r2SCAN predicts that the Be₃CrN₄ (221) surface (space group P-43m) (NM calculation) (remark: may be polar) has a surface energy of 2.4 J/m².
r²SCAN+rVV10 predicts that the (01-18) surface of LaBiTe3 (space group R3m) has a surface energy of 0.4 J/m².
r2SCAN gives the Cs₂BaW₂O₈ (01-18) surface (space group R-3m) a surface energy of 0.3 J/m².
r2SCAN predicts that the LuCuZnAs₂ (301) surface (space group Pnma) (remark: perhaps lowered by a distortion) has a surface energy of 0.7 J/m².
r2SCAN predicts that the Mn₅Pt₇ (102) surface (space group Pmmm) has a surface energy of 1.9 J/m².
r²SCAN+rVV10 gives the (10-10) surface of Ta4C3P (space group P63/mmc) a surface energy of 2.7 J/m².
r2SCAN predicts that the (11-22) surface of MoP (space group P-6m2) has a surface energy of 2.2 J/m².
r2SCAN predicts that the PtGaS (100) surface (space group P2₁/c) has a surface energy of 0.6 J/m².